HSE06, on the structure from r2SCAN+U predicts that the iron oxide Fe4O5 (space group Cmcm) has an ε_∞ of 7.04.
r2SCAN gives Cu2ZnSiTeS3 (space group P1) an ε_∞ of 7.79, a lowest zone-centre optical mode frequency of 69 cm⁻¹, a highest zone-centre phonon wavenumber with the longitudinal-optical (LO) correction of 499 cm⁻¹ and a mean polar phonon frequency of 231 cm⁻¹.
r2SCANh predicts that Sr6CdHf(BO3)6 (space group R-3) has an ε_∞ of 3.03, a lowest zone-centre optical mode frequency of 82 cm⁻¹ and a highest zone-centre phonon wavenumber with the longitudinal-optical (LO) correction of 1390 cm⁻¹.
r2SCAN0 gives calcite-type scandium borate an ε_∞ of 3.26, a lowest zone-centre optical mode frequency of 199 cm⁻¹ and a highest zone-centre phonon wavenumber with the longitudinal-optical (LO) correction of 1434 cm⁻¹.
r2SCAN predicts that CuIn5S8 thiospinel has an ε_∞ of 7.49, a lowest optical phonon frequency of 52 cm⁻¹, a highest zone-centre phonon wavenumber with the longitudinal-optical (LO) correction of 362 cm⁻¹, a maximum refractive index n over all polarization directions of 2.74 and a mean Born effective charge Z* of indium of 3.42 e.
r2SCAN predicts that SbSiTe3 (space group R-3) has an ε_∞ of 15.65.
PBE0 gives the barium gallium oxide Ba2Ga6O11 (space group Pnnm) an ε_∞ of 3.30, a lowest zone-centre optical mode frequency of 33 cm⁻¹ and a highest zone-centre phonon wavenumber with the longitudinal-optical (LO) correction of 814 cm⁻¹.
HSE06 gives K2TeO3 (potassium tellurite) (space group P-3) an ε_∞ of 2.57, a lowest zone-centre optical mode frequency of 66 cm⁻¹ and a highest zone-centre phonon wavenumber with the longitudinal-optical (LO) correction of 792 cm⁻¹.
r2SCANh predicts that SrCdB2O5 (space group C2/c) has an ε_∞ of 3.00, a lowest zone-centre optical mode frequency of 68 cm⁻¹ and a highest zone-centre phonon wavenumber with the longitudinal-optical (LO) correction of 1462 cm⁻¹.
r2SCANh gives Sr4As2O (space group I4/mmm) an ε_∞ of 6.39, a lowest zone-centre optical mode frequency of 55 cm⁻¹ and a highest zone-centre phonon wavenumber with the longitudinal-optical (LO) correction of 400 cm⁻¹.
HSEsol gives the bismuth gallium sulfide BiGa2S4 (space group P4/nnc) an ε_∞ of 6.42, a lowest zone-centre optical mode frequency of 33 cm⁻¹ and a highest zone-centre phonon wavenumber with the longitudinal-optical (LO) correction of 411 cm⁻¹.
HSEsol gives NaZn2InTe4 (space group I-42m) an ε_∞ of 6.76, a lowest zone-centre optical mode frequency of 39 cm⁻¹ and a highest zone-centre phonon wavenumber with the longitudinal-optical (LO) correction of 215 cm⁻¹.
HSE06, on the structure from r2SCAN predicts that the gadolinium magnesium oxide Gd2MgO4 (space group Pnma) has an ε_∞ of 3.88.
r2SCANh gives the calcium cadmium oxide CaCdO2 (space group P4/mmm) an ε_∞ of 4.32, a lowest zone-centre optical mode frequency of 139 cm⁻¹ and a highest zone-centre phonon wavenumber with the longitudinal-optical (LO) correction of 535 cm⁻¹.
r2SCANh gives the barium indium oxide Ba8In8O19 (space group Cm) an ε_∞ of 4.14, a lowest zone-centre optical mode frequency of 56 cm⁻¹ and a highest zone-centre phonon wavenumber with the longitudinal-optical (LO) correction of 665 cm⁻¹.
r2SCANh predicts that X2-Sc2SiO5 (space group C2/c) has an ε_∞ of 3.46, a lowest zone-centre optical mode frequency of 118 cm⁻¹ and a highest zone-centre phonon wavenumber with the longitudinal-optical (LO) correction of 1066 cm⁻¹.